Computed values

compound	space group	case	theory	EA [eV]
yttrium scandium nitride (YScN₂)	#141	(110) surface, slab thickness = 6.6 Å	HSE06	1.59